harmonic transition-state theory on optB88-vdW//rev-vdW-DF2 gives MoF5* + Si* → MoF4* + SiF* on Si-terminated tetragonal MoSi2(112) (remark: the same calculation in rev-vdW-DF2 missed its lab check on barriers; the surface itself rearranges; further bonds break past the saddle) a log10 of the reverse rate constant in s⁻¹ at 300 °C, per site at unit coverages of 5.5. r2SCAN+rVV10 with HSE06 band edges predicts that substitutional Ge on the P site (Ge_P) in ZB InP (atoms exchanged with reservoirs of the pure elements) (remark: not checked against measurements) has a defect formation energy at mid-gap of 1.53 eV and a ground-state defect charge for EF − EV = Eg/2 of -1 e. HSE06 on r2SCAN+rVV10 geometries gives wz-AlN with a cation-site Sc concentration of 41.7% ((0001) film, -1% biaxial strain, one Al28Sc20N48 SQS) (remark: this method missed its lab check) a computed band gap (counting any defect levels) of 4.66 eV. scalar-relativistic r2SCAN gives the Ti + Ga system (two neutral atoms in free space) (lowest state identified, atoms colliding head-on, vs. initial relative kinetic energy) (remark: not checked against measurements) a distance of closest approach at 300 eV of 0.742 Å, a distance of closest approach at 1000 eV of 0.525 Å and a distance of closest approach at 3000 eV of 0.3641 Å. r²SCAN gives an In atom (neighbours O at 2.11, 2.19, 2.21, 2.25, 2.34 and 2.42 Å; nearest metal Ga at 3.03 Å; 4.7 Å from the defect) at an O vacancy (charge +1; the missing O was bonded to 2 In, 1 Ga and 1 Zn; nearest metals Ga at 1.8 Å, Zn at 2.0 Å, In at 2.5 Å, In at 3.0 Å and Ga at 3.5 Å) in amorphous In-Ga-Zn oxide (In:Ga:Zn = 5:1:3) (remark: not checked against measurements; a learned potential made the glass; this method's Ga and In couplings were 30 to 70% too small in two measured radicals; the isotropic part lacks core polarization; this form is never the stable one in HSE06) a ¹¹⁵In isotropic hyperfine coupling constant of 39.5 MHz, a principal ¹¹⁵In hyperfine coupling constant of least magnitude of 38.5 MHz, an intermediate-magnitude principal value of the ¹¹⁵In hyperfine tensor of 39.4 MHz and a principal ¹¹⁵In hyperfine coupling constant of greatest magnitude of 40.7 MHz. transition-state theory on optB88-vdW//r2SCAN+rVV10 predicts that the reaction HfCp2Me2 → Hf(C5H5)2Me* + Me* (HfCp2Me2 = bis(cyclopentadienyl)dimethylhafnium) on amorphous Ta2O5 with 4.7 OH/nm² (1.27 nm² supercell, gas pressure 10 Pa) (remark: r2SCAN+rVV10 missed its lab check on sticking probabilities; one patch of a glass that a learned potential made; the slab has a lower form; with estimated vibrations) has a log10[k(250 °C)/s⁻¹] for the adsorbed precursor state reacting of 5.2. HISS gives interstitial O in amorphous In-Ga-Zn-O with an In:Ga:Zn atomic ratio of 1:2:1 (at a site where it rests at charge 0 as a peroxide ion, with O bonded to Zn at 2.00 Å, Zn at 2.03 Å, Zn at 2.14 Å, and O bonded to Ga at 2.03 Å) (remark: a learned potential made the glass; not checked against measurements, and a related check on crystals missed; one site in one model) a transition level ε(0/2−) measured down from the CBM of 1.49 eV and a transition level ε(0/2−) measured from the VBM of 2.28 eV. rev-vdW-DF2//r2SCAN+rVV10 gives the reaction SiH2Cl2(g) → SiH2Cl* + Cl* (dissociative adsorption) at the two atoms of the upper terrace's last dimer (bare Si and bare Si) on otherwise H-covered Si(001)-2×1 with rebonded SB steps (4.73 nm² cell) (remark: not checked against measurements) a precursor-state adsorption energy before reaction (negative = bound) of -0.32 eV and a reaction energy from separated reactants to product of -2.15 eV. HSE06 on r2SCAN+rVV10 geometries predicts that Hf0.5Zr0.5O2:Gd,Ti (antipolar Pbca, Gd = 12.5% of cations, Ti = 6.25% of cations, compensating V_O = 3.12% of O sites) (no applied stress, one SQS realization with cell contents Hf13Zr13Gd4Ti2O62) (remark: not checked against measurements; 4f levels left out) has a computed band gap (counting any defect levels) of 4.43 eV. optB88-vdW//r2SCAN+rVV10 gives the reaction O-[C3H9Si]* + SiH2(NEt2)2 → O-SiH2(NEt2)* + [C3H9Si]NEt2 (SiH2(NEt2)2 = bis(diethylamino)silane) at a full inhibitor layer of (dimethylamino)trimethylsilane (bound by SiMe3(NMe2) + H* → SiC3H9* + C2H7N; 2.8 per nm²), less one molecule per cell, on amorphous SiO2 with 4.1 OH/nm² (in-plane cell area 1.45 nm²) (remark: not checked against measurements; one patch of a glass that a learned potential made; the slab has a lower form) a final-state energy with products adsorbed, relative to reactants at infinite separation of 0.04 eV and a reaction energy between isolated reactants and isolated products of 0.08 eV. optB88-vdW//rev-vdW-DF2 predicts that the elementary step NH3* → NH2* + H* on NH-covered Ru(0001) with 5.9 preadsorbed NH per nm² (slab cell with a surface area of 1.02 nm²) (remark: the same calculation in rev-vdW-DF2 missed its lab check on clean surfaces' barriers; the layer rearranges into a lower form than its reference) has a reverse activation barrier from the separately adsorbed products of 1.32 eV. ωB97X-D3(BJ) predicts that gaseous Ga(OiPr)⁺ (doublet, cation of: isopropoxogallium) has a distance between Ga and O of 1.828 Å. PBEsol gives wurtzite GaN with 12.5% Li and 25% Zr on the cation sublattice (no applied stress, one SQS realization with cell contents Ga30Zr12Li6N48) (remark: the same calculation in r2SCAN+rVV10 missed its lab check) an ion-clamped dielectric constant perpendicular to c of 6.59 and an out-of-plane optical dielectric constant (parallel to c) of 6.93. HSE06 (relaxed in HSE06) predicts that O-site vacancy in amorphous quaternary In–Ga–Zn–O, In:Ga:Zn = 4:1:1 (Fermi energy at EC, chemical potential set by ½O2) (remark: a learned potential made the glass; not checked against measurements) has a sample-to-sample standard deviation of the sum of the lowest formation energy and the long-range migration barrier, charge state +2 of 0.31 eV. PBE0-D3(BJ) on r2SCAN+rVV10 geometries gives the reaction Si-H + NH3 → Si-NH2 + H2 of one molecule with one Si-H bond in hydrogenated amorphous silicon carbonitride (SiCN:H) with 39% H (modelled as Si36N22C28H54) (lowest found in a search over such bonds) (remark: the same calculation in r2SCAN+rVV10 missed its lab check on reaction energies; the glass is a bond-switching model) a reaction energy (relative to the gas-phase molecule and pristine glass, by-product in the gas phase, negative if exothermic) of -0.62 eV. r²SCAN predicts that an O atom (bonded to 2 In, 1 Ga and 1 Zn; 2.66 Å from the defect) at an O vacancy (charge 0; the missing O was bonded to 1 In and 2 Ga; nearest metals Ga at 1.6 Å, Ga at 1.6 Å, In at 2.1 Å, Zn at 3.2 Å and In at 3.2 Å) in amorphous In-Ga-Zn-O (In:Ga:Zn = 2:1:1) (remark: not checked against measurements; a learned potential made the glass; with the core hole its sign may differ) has a ΔEB(O 1s, initial state) with respect to the pristine-film O average of 0.34 eV and an O 1s binding energy shift in the initial-state approximation, relative to the same atom without the defect of -0.03 eV.